Computed values

Crystal	Symmetry	Method	Elastic shear modulus [GPa]	Young's modulus E [GPa]
BiNiO4	I41md	r²SCAN	52	140
Ni2ScLaSi2	P-3m1, No. 164	r²SCAN	68	170
Rh3Mg2Ce	P-3m1, No. 164	r²SCAN	37	102
AlC4N2H4Br3	C2/c, No. 15	r2SCAN+D4	8	19
PaSbO5	C2/c, No. 15	r²SCAN	88	229
RhCaGe	P4/nmm, No. 129	r²SCAN	47	116
GaSeCl	Pnnm	r2SCAN+rVV10	13	34
Ni3Ca2O8	C2/m, No. 12	r2SCAN+U	61	161
InSb2Se3	C2/m, No. 12	r2SCAN+rVV10	8	21
InPd2	Pnma, No. 62	GGA-PBEsol	42	115
Y2C3N6	C2/m, No. 12	r²SCAN	46	122
BiSn2Ba	Cm, No. 8	r2SCAN+rVV10	16	41
CdCoDy	Cmcm, No. 63	r²SCAN	29	76
La3LuSe6	Pnnm	r²SCAN	32	81
RuTi2	I4/mmm, No. 139	r²SCAN	88	226
Tb3GeSe2	Immm, No. 71	r²SCAN	52	128